DFT results

An inhibitor layer of hexafluoroacetylacetone (enol) (bound by Hhfac + OH* → C5HO2F6* + H2O) on amorphous SiO2 with 4.1 OH per nm² (1.45 nm² cell) was studied in HSE06-D3(BJ)//r2SCAN+rVV10 (remark: r2SCAN+rVV10 missed its lab check on layers' densities and losses; one patch of a glass that a learned potential made; the slab has a lower form; this layer may not form), where its reaction energy per added molecule (from 0 to 0.7 per nm²) equals 0.01 eV, its reaction energy per added molecule (from 0.7 to 1.4 per nm²) equals 0.45 eV and its reaction energy per added molecule (from 1.4 to 2.1 per nm²) equals 0.30 eV.

Within BEEF-vdW on rev-vdW-DF2 geometries, an ordered monolayer of the phosphonic acid C12H27O3P (R-PO(OH)2 → RPO3H* + H*, R = dodecyl, H* on a surface anion) on bare rutile TiO2(110) (remark: not checked against measurements; sensitive to the slab's thickness; a small difference, which magnifies errors; at one density or more, protons moved, so the layer isn't quite the equation's product) is found to have a reaction energy per added molecule (on going from 2.61 to 3.49 per nm², negative if favourable) of -1.9 eV.

An inhibitor layer of trichloro(propyl)silane (bound by Si(nPr)Cl3 → SiC3H7Cl* + 2 Cl*) on bare (0001) face of ruthenium (in-plane cell area 1.57 nm²) was studied in r2SCAN+rVV10 (remark: this method missed its lab check on layers' densities and losses; the first product reacted further), where its reaction energy per added molecule (from 0 to 0.6 per nm²) equals -4.30 eV, its reaction energy per added molecule (from 0.6 to 1.3 per nm²) equals -4.19 eV and its reaction energy per added molecule (from 1.3 to 1.9 per nm²) equals -3.09 eV.

Within r2SCAN+rVV10, an inhibitor layer of phenol (bound by phenol → C6H5O* + ½ H2) on bare Mo(110) (1.54 nm² cell) (remark: this method missed its lab check on layers' densities and losses) is found to have a reaction energy per added molecule (from 0 to 0.7 per nm²) of -3.28 eV, a reaction energy per added molecule (from 0.7 to 1.3 per nm²) of -3.30 eV, a reaction energy per added molecule (from 1.3 to 2 per nm²) of -3.90 eV and a reaction energy per added molecule (from 2 to 2.6 per nm²) of -2.99 eV.